Computed values

HSE06-D3(BJ)//r²SCAN+rVV10 with a CCSD(T) cluster correction predicts that the etch step (*Si)3Si• + NF3(g) → (*Si)3SiF + NF2(g) (the dangling bond taking F from NF3) on Si(111) with a single hydrogen atom chemisorbed on each first-layer silicon atom (1.15 nm² supercell) (remark: this method missed its lab check on barriers; semilocal DFT tends to lower or remove radicals' barriers) has an energy barrier from the adsorbed reactants to the transition state of 0.36 eV, an energy of the transition state with respect to the infinitely separated reactants of 0.24 eV, a reverse barrier from the adsorbed products of 3.68 eV and an overall energy barrier (largest increase from any state to a subsequent one, including desorption) of 0.36 eV.

optB88-vdW//r²SCAN+rVV10 gives the reaction HfCl4 → HfCl3* + Cl* on amorphous SiO₂ surface with a Si-CH₃ density of 4.1 nm⁻² (1.45 nm² surface unit cell) (remark: r2SCAN+rVV10 missed its lab check on barriers; an unconfirmed saddle; may include the release of crowding strain; one patch of a glass that a learned potential made; the slab may have a lower form) an Ea from the adsorbed state of 1.84 eV and an energy of the transition state with respect to the separated reactants of 0.85 eV.

r²SCAN+rVV10 predicts that the reaction N-InMe2* + NH3 → N-InMe(NH2)* + CH4 (co-reactant's ligand exchange; following N-H* + InMe3 → N-InMe2* + CH4; the grafted In is bonded to one N and two NH2 of the surface) on β-Si3N4(0001) with 6.0 NH2 and 6.0 NH per nm² (1.50 nm² cell) (remark: this method missed its lab check on barriers) has an activation barrier from the adsorbed state of 1.29 eV, an ETS − E(separated reactants) of 0.89 eV and a reverse barrier from the adsorbed products of 1.63 eV.

r²SCAN+rVV10 gives the reaction SnCl2(g) → SnCl2* (addition to dangling bonds; the Sn atom bridges the two sites) at the two atoms of one dimer (bare Ge and bare Ge) on otherwise H-terminated Si(001)-(2×1) (2.36 nm² surface cell) (remark: this method missed its lab check on barriers; no saddle was found; the barrier from the intact adsorbed state is unknown) an activation barrier (from the start of the path) of 0.00 eV.